First-principles data

glassy InGaZnO₄, O atom (neighbours Ga at 1.85 Å (which has 5 O), In at 2.18 Å (6 O), In at 2.27 Å (6 O), In at 2.45 Å (4 O); 2.81 Å from the defect) at interstitial H (charge -1; as H on metal; nearest metals In at 1.8 Å, Zn at 2.0 Å, Ga at 2.9 Å, Ga at 3.0 Å and Ga at 3.2 Å); r²SCAN ΔSCF (remark: not checked against measurements; a learned potential made the glass; usually not the lowest form at this charge; includes a lasting rearrangement of the glass; without the cell's charged background, about 0.2 eV higher per unit of positive charge); core-level O 1s binding-energy shift (relative to its element's mean in the defect-free film): -0.05 eV